First-principles data

vdW-DF2 gives cubic Cd3Ag5Zn8 (Pm-3m) (remark: doubtful: it includes the strain energy of another functional's geometry) an AgZn–CdZn mixing energy (Pm-3m endmembers as reference) of 2.430 meV/atom.